Computed values

r2SCAN predicts that monoclinic (P21/c) ZrO2 with Y on 6.25% of the cation sites and compensating vacancies on 1.56% of the O sites (clamped to the polar phase's (001) plane at 0% biaxial strain, in its own lowest orientation, one quasi-random Zr30Y2O63 cell) (remark: not checked against measurements) has a mean strain-clamped static permittivity, electronic plus ionic of 19.7, an ε⊥ at constant strain (long axis ∥ film normal, twofold axis in the film plane) of 16.9, a one third of the trace of the optical dielectric tensor of 4.78, a smallest principal value of εr^S (static) of 16.6, an intermediate principal low-frequency dielectric constant at constant strain, ionic plus electronic of 21.0 and a highest principal component of the static clamped-strain permittivity of 21.6. r2SCAN + a Boltzmann size-effect model predicts that Ti2AlC MAX phase [P63/mmc] ((11-20) top surface, current along [1-100], single crystal with fully diffuse surfaces) (remark: not checked against measurements; its bulk resistivity comes from a calculation that missed its lab check) has an electrical resistivity at T = 295 K for a square cross-section interconnect line with 5 nm width of 20.8 μΩ·cm, an electrical resistivity at T = 295 K for a square cross-section interconnect line with 10 nm width of 15.1 μΩ·cm and an electrical resistivity at T = 295 K for a square cross-section interconnect line with 20 nm width of 11.8 μΩ·cm. ωB97M-V//r2SCAN+rVV10 predicts that the reaction O-H* + SiMe2(NMe2)2 → O-SiMe2(NMe2)* + HNMe2 (first ligand exchange) on α-Al2O3(0001), hydroxylated, 15.3 bridging OH groups/nm² (cell cross-section 1.37 nm² parallel to the surface) (remark: not checked against measurements) has a reactant adsorption energy (negative if bound) of -0.90 eV, a reaction energy from separated reactants to separated products of -0.99 eV, a ΔE_rxn from the separated reactants to the adsorbed products, prior to desorption of -1.49 eV and an energy needed to release the adsorbed product into the gas phase of 0.50 eV. transition-state theory with Eckart tunneling on r2SCAN-D4//ωB97X-D3(BJ) gives the gas-phase reaction MoO2Br2 + SiH3NHSiH3 → MoO2(N(SiH3)2)Br + HBr (second reactant: a molecular model of an imide bridge; surface modeled: silicon nitride) (remark: not checked against measurements) a log10 k at 100 °C (high-pressure limit, k in cm³ molecule⁻¹ s⁻¹) of -24.0, a log10 k at 200 °C (high-pressure limit, k in cm³ molecule⁻¹ s⁻¹) of -22.2, a log10 k at 300 °C (high-pressure limit, k in cm³ molecule⁻¹ s⁻¹) of -21.0 and a log10 k at 400 °C (high-pressure limit, k in cm³ molecule⁻¹ s⁻¹) of -20.1. RPBE//rev-vdW-DF2 predicts that the reaction cyclo[C(CH(CH3)2)CHCHC(CH3)(O)CHCH]* → cymene* + O* on Ru(10-15) (cymene: p-cymene) (remark: not checked against measurements) has a reaction energy for separately adsorbed reactants and products of -1.59 eV. PBEsol gives amorphous-phase Co80Si20 (melt-quenched, begun with parallel moments) (remark: a learned potential made the glass) a DOS(EF) of 1.1 states/(eV atom). LAK on r2SCAN geometries predicts that a Zn atom (bonded to 4 O; 3.61 Å from the defect) at an O vacancy (charge +2; the missing O was bonded to 1 In and 2 Ga; nearest metals Ga at 1.6 Å, Ga at 2.1 Å, In at 2.3 Å, In at 3.3 Å and Zn at 3.6 Å) in a-InGaZnO4 obtained at a quenching rate of 270 K ps⁻¹ (remark: such values missed their lab check; a learned potential made the glass; includes a lasting rearrangement of the glass) has a ⁶⁷Zn C_Q of 20.7 MHz. HSE06 on r2SCAN geometries predicts that an O atom (neighbours Zn at 1.97 Å (which has 3 O), Zn at 1.97 Å (4 O), Zn at 2.11 Å (4 O), In at 2.15 Å (5 O); 3.37 Å from the defect) at an O vacancy (charge +1; the missing O was bonded to 1 In and 3 Zn; nearest metals Zn at 1.7 Å, Zn at 2.3 Å, Zn at 2.4 Å, In at 2.6 Å and Zn at 3.3 Å) in amorphous In-Zn oxide (In:Zn = 1:5) (remark: a learned potential made the glass; this form is never the stable one in HSE06) has a s-channel spin population in the atom's projector augmented-wave sphere of 0.006 electrons and a p component of the local spin magnetization in the PAW sphere of 0.066 electrons. ωB97X-D3(BJ) predicts that the transition state of the gas-phase reaction Ru(EtCp)(dmpd) + SiH(NH2)3 → RuH(dmpd) + Si(NH2)3(cyclo[C(CH2CH3)CHCHCHCH]) (singlet path; second reactant: a molecular model of a hydride on nitride; surface modeled: silicon nitride; dmpd: 2,4-dimethylpentadienyl) (remark: another of the model's groups binds in the highest saddle, which may lie too low) has a r_Ru–C (breaking bond) of 2.34 Å, a Mayer bond index of the breaking Ru···C bond of 0.67, a r_Si–H (breaking bond) of 1.65 Å, a Mayer bond index of the breaking Si···H bond of 0.52, an incipient Ru–H bond distance of 1.71 Å and a Mayer bond order (MBO) of the Ru–H bond being formed of 0.41. PBEsol gives a rutile TiO2 supercell (8 formula units) with 1 Ce substituting for Ti (stress-free, space group Cm, the ideal rutile cell's axes a ≤ b) (remark: the same calculation in PBEsol on the r2SCAN+rVV10 structure missed its lab check) an aa component of the electronic dielectric tensor of 6.45, an ε^∞_bb of 6.45 and a c-axis electronic dielectric constant of 7.95. PBE0-D3(BJ) predicts that the gas-phase reaction BEtCl2 → BCl2 + Et (remark: not checked against measurements) has a bond dissociation enthalpy, ΔH_298 of 415.3 kJ/mol and an entropy of reaction, ΔS_rxn (T = 298 K, P = 1 bar) of 186 J/(mol K). r2SCAN+rVV10 predicts that atomic H adsorbed on bare hexagonal La2O3(0001) (adsorbate loading of 0.83 per nm²) has a net Bader charge of the adsorbate of 0.52 e, an adsorption-induced change in vacuum level, ΔE_vac of 0.62 eV and an absolute Hirshfeld spin moment of the adsorbate of 0.06 μ_B.